Calculated properties

a parallel bilayer of MoSe2 on WSe2 in AbA CaC stacking, sites lettered from the bottom, anions in capitals, strained to a common lattice, doped by two symmetric gates, carriers at 300 K, atoms held fixed by rev-vdW-DF2 (remark: not checked against measurements) -> fraction of carriers in layer 1 from the bottom at a hole density of 3×10¹³ cm⁻² 0.64, fraction of carriers in layer 2 from the bottom at a hole density of 3×10¹³ cm⁻² 0.36, fraction of carriers in layer 1 from the bottom at a hole density of 1×10¹³ cm⁻² 0.65, fraction of carriers in layer 2 from the bottom at a hole density of 1×10¹³ cm⁻² 0.35, fraction of carriers in layer 1 from the bottom at a hole density of 0.3×10¹³ cm⁻² 0.66, fraction of carriers in layer 2 from the bottom at a hole density of 0.3×10¹³ cm⁻² 0.34